DFT results

At the r2SCAN level, LaB2C2 (I4/mcm) shows an intrinsic resistivity at 300 K of 14 μΩ·cm.
According to r2SCAN, PdPt3Y2Si2 (P3m1) has an intrinsic resistivity at 300 K of 21 μΩ·cm.
At the r2SCAN level, Ag3Ga (P-6m2) shows an intrinsic resistivity at 300 K of 6 μΩ·cm.
According to r2SCAN, Ni2GaAl (P63/mmc) has an intrinsic resistivity at 300 K of 7 μΩ·cm.